Calculated properties

Eu<sub>3</sub>P<sub>6</sub>O<sub>6</sub>N<sub>8</sub> (P-3, no. 147) by r²SCAN+U => Curie temperature T<sub>C</sub> 0.45 K, magnetic transition temperature (MFA) 0.73 K, asymptotic Curie temperature 0.72 K, magnon bandwidth W 0.12 meV
CdAg<sub>4</sub>Si<sub>2</sub>S<sub>7</sub> (Cc, no. 9), hole-type charge carriers by HSE06+SOC => 600 K Seebeck coefficient when doped to 1e+21 carriers per cubic centimeter 58 uV/K
CdZnTe<sub>2</sub>(001) covered by Pt by r²SCAN with HSE06 band edges (remark: this method failed a lab check: a barrier's change between two contacts on one III–V crystal; this method failed a lab check: a barrier's change between two nitrides or other such compounds on Si or Ge) => Schottky barrier height for electrons 0.49 eV, Schottky barrier height for holes 0.99 eV
FeMn<sub>3</sub> (Immm, no. 71) by r²SCAN+SOC => Fe orbital moment for magnetization along the a axis 0.029 Bohr magnetons
SnIrMg<sub>2</sub> (P6<sub>3</sub>/mmc, no. 194) by DFT-r2SCAN => electric field gradient V<sub>zz</sub> at Ir -5.75 ×10²¹ V/m², Ir quadrupolar asymmetry parameter η<sub>Q</sub> 0.00
Y4Rh2Au (R-3m) by DFT-r2SCAN => electric field gradient V<sub>zz</sub> at Au -0.56 ×10²¹ V/m², Au quadrupolar asymmetry parameter η<sub>Q</sub> 0.00, Au quadrupolar coupling magnitude 7.42 MHz, highest-frequency Au NQR line 3.71 MHz
AlF<sub>3</sub>(0001) (R-3c)/Nb<sub>2</sub>O<sub>5</sub>(100) (C2/c) by r²SCAN+rVV10 => work of separation (WoS) 1.17 J m-2, dipole-induced potential shift at the interface 2.46 eV
HgAu<sub>2</sub>Rb<sub>8</sub>O (P-1, no. 2) by DFT-r2SCAN => electric field gradient V<sub>zz</sub> at Au -13.6 ×10²¹ V/m², Au quadrupolar asymmetry parameter η<sub>Q</sub> 0.24, Au quadrupolar coupling magnitude 180 MHz, highest-frequency Au NQR line 90.9 MHz, electric field gradient V<sub>zz</sub> at Hg 24.3 ×10²¹ V/m², Hg quadrupolar asymmetry parameter η<sub>Q</sub> 0.86